First-principles data

Calculations on an unsupported (011) nanosheet comprising 16 cationic layers of orthorhombic Pca21-HfO2 (polar axis along c, clean surfaces, labeled by the as-cut polarization) with r2SCAN+rVV10 (remark: not checked against measurements; the film left that phase as it relaxed, and what it became depends on the search; the phase may yet survive in DFT; a lower form may have been missed) yield an average net cation charge from Bader analysis in cation layer 13, counted from the face with positive bound charge of 2.65 e, an average net cation charge from Bader analysis in cation layer 14, counted from the face with positive bound charge of 2.64 e, an average net cation charge from Bader analysis in cation layer 15, counted from the face with positive bound charge of 2.63 e and an average net cation charge from Bader analysis in cation layer 16, counted from the face with positive bound charge of 2.61 e.

Calculations on an unsupported (011) nanosheet comprising 16 cationic layers of orthorhombic Pca21-ZrO2 (polar axis along c, clean surfaces, labeled by the as-cut polarization) with r2SCAN+rVV10 (remark: not checked against measurements; the film left that phase as it relaxed, and what it became depends on the search) yield an average net cation charge from Bader analysis in cation layer 13, counted from the face with positive bound charge of 2.67 e, an average net cation charge from Bader analysis in cation layer 14, counted from the face with positive bound charge of 2.66 e, an average net cation charge from Bader analysis in cation layer 15, counted from the face with positive bound charge of 2.64 e and an average net cation charge from Bader analysis in cation layer 16, counted from the face with positive bound charge of 2.62 e.